DFT results

Q: What does optB88-vdW give for Ge6SiC in Pm (remark: doubtful: it includes the strain energy of another functional's geometry)?
A: The formation energy is 0.31 eV per atom.

Task: estimate the r2SCAN meta-GGA result for Rb2InBiBr6 in R3.
Answer: formation energy -1.42 eV per atom